First-principles data

transition-state theory on r²SCAN+rVV10 run on amorphous Si3N4 with 4.3 NH2 and 4.3 NH per nm², reaction C5H7O2* + H2 → Hacac + H* at a full inhibitor layer of acetylacetone (enol) (bound by Hacac + NH2* → C5H7O2* + NH3; 3.4 per nm²), 1.16 nm² cell, gas at 10 Pa (remark: this method missed its lab check on layers' densities and losses; a higher saddle may lie on the way; its edge-sharing tetrahedra may be unusually reactive; one patch of a glass that a learned potential made; the loss may only thin the layer; the slab has a lower form) finished: log10 of the net turnover frequency in s⁻¹ at 150 °C, neglecting competing reactions = -21.0, log10 of the net turnover frequency in s⁻¹ at 250 °C, neglecting competing reactions = -16.5, log10 of the net turnover frequency in s⁻¹ at 350 °C, neglecting competing reactions = -13.4, log10 of the net turnover frequency in s⁻¹ at 450 °C, neglecting competing reactions = -11.2
transition-state theory on optB88-vdW//r²SCAN+rVV10 run on clean Ru(0001), reaction [C5H6O2]H* + Hf(NEtMe)4 → [C5H6O2]Hf(NEtMe)3* + HNEtMe (Hf(NEtMe)4 = tetrakis(ethylmethylamido)hafnium) at a full inhibitor layer of acetylacetone (enol) (bound by Hacac → C5H7O2* + ½ H2; 2.5 per nm²), supercell area 1.57 nm², p_gas = 10 Pa (remark: not checked against measurements; the top may be a constrained point on the way into the layer; with estimated vibrations) finished: log10 of the net turnover frequency in s⁻¹ at 150 °C, neglecting competing reactions = 2.7, log10 of the net turnover frequency in s⁻¹ at 250 °C, neglecting competing reactions = 0.9, log10 of the net turnover frequency in s⁻¹ at 350 °C, neglecting competing reactions = -0.3
transition-state theory on rev-vdW-DF2//r²SCAN+rVV10 run on amorphous SiO2 surface bearing 4.1 OH groups per nm², reaction O-H* + Mo(C6H6)2 → O-Mo(C6H6)(C6H6·H)* at a full inhibitor layer of (dimethylamino)trimethylsilane (bound by SiMe3(NMe2) + H* → SiC3H9* + C2H7N; 2.8 per nm²), less one molecule per cell,, supercell area 1.45 nm², p_gas = 10 Pa (remark: not checked against measurements; a structure isn't fully relaxed; one patch of a glass that a learned potential made; the product can fall back, so it assumes a further step that takes 1 s; the slab has a lower form; with estimated vibrations) finished: log10 of the net turnover frequency in s⁻¹ at 150 °C, neglecting competing reactions = -18.9, log10 of the net turnover frequency in s⁻¹ at 250 °C, neglecting competing reactions = -16.5, log10 of the net turnover frequency in s⁻¹ at 350 °C, neglecting competing reactions = -16.1
transition-state theory on optB88-vdW//r²SCAN+rVV10 run on clean W(110), reaction Hf(NMe2)4 → C8H23HfN4* + H* (by C-H scission; Hf(NMe2)4 = tetrakis(dimethylamido)hafnium) at a full inhibitor layer of butanoic acid (bound by nPrCOOH → C4H7O* + O* + ½ H2; 4.0 per nm²), less one molecule per cell,, supercell area 1.48 nm², p_gas = 10 Pa (remark: not checked against measurements; assumes that the H is carried off; with estimated vibrations) finished: log10 of the net turnover frequency in s⁻¹ at 150 °C, neglecting competing reactions = 4.1, log10 of the net turnover frequency in s⁻¹ at 250 °C, neglecting competing reactions = 3.8, log10 of the net turnover frequency in s⁻¹ at 350 °C, neglecting competing reactions = 2.5
transition-state theory on ωB97M-V//r²SCAN+rVV10 run on amorphous HfO2 surface bearing 6.7 OH groups per nm², reaction O-H* + Hf(NMe2)4 → O-Hf(NMe2)3* + HNMe2 (Hf(NMe2)4 = tetrakis(dimethylamido)hafnium) at a full inhibitor layer of chlorotrimethylsilane (bound by SiMe3Cl + H* → SiC3H9* + HCl; 2.5 per nm²), supercell area 1.19 nm², p_gas = 10 Pa (remark: not checked against measurements; a surface atom is drawn up, over an unknown barrier; from a constrained structure, not a true saddle; one patch of a glass that a learned potential made; the true top may be higher; with estimated vibrations) finished: log10 of the net turnover frequency in s⁻¹ at 150 °C, neglecting competing reactions = -13.9, log10 of the net turnover frequency in s⁻¹ at 250 °C, neglecting competing reactions = -12.3, log10 of the net turnover frequency in s⁻¹ at 350 °C, neglecting competing reactions = -11.2
transition-state theory on optB88-vdW//r²SCAN+rVV10 run on amorphous Al2O3 with 7.2 OH per nm², carrying the product of O-H* + RuO4 → O-RuO3(OH)*, reaction RuO3(OH)* + H2 → (RuO3(OH)·H2)* (with its H-H bond parted), 1.11 nm² cell, gas at 10 Pa (remark: not checked against measurements; one patch of a glass that a learned potential made; the slab has a lower form) finished: log10 of the net turnover frequency in s⁻¹ at 150 °C, neglecting competing reactions = 1.9, log10 of the net turnover frequency in s⁻¹ at 250 °C, neglecting competing reactions = 2.1, log10 of the net turnover frequency in s⁻¹ at 350 °C, neglecting competing reactions = 2.3, log10 of the net turnover frequency in s⁻¹ at 450 °C, neglecting competing reactions = 2.4
transition-state theory on r²SCAN+rVV10 run on clean Cu(111), reaction HfCp(NMe2)3 → C11H22HfN3* + H* (by C-H scission; HfCp(NMe2)3 = (cyclopentadienyl)tris(dimethylamido)hafnium) at a full inhibitor layer of methanethiol (bound by MeSH → CH3S* + ½ H2; 6.1 per nm²), less one molecule per cell,, supercell area 1.48 nm², p_gas = 10 Pa (remark: not checked against measurements; a product has no bond to the surface, and might desorb; an unconfirmed saddle; assumes that the H is carried off; the inhibitors move aside, over an unknown barrier; with estimated vibrations) finished: log10 of the net turnover frequency in s⁻¹ at 150 °C, neglecting competing reactions = -2.0, log10 of the net turnover frequency in s⁻¹ at 250 °C, neglecting competing reactions = -2.1, log10 of the net turnover frequency in s⁻¹ at 350 °C, neglecting competing reactions = -2.2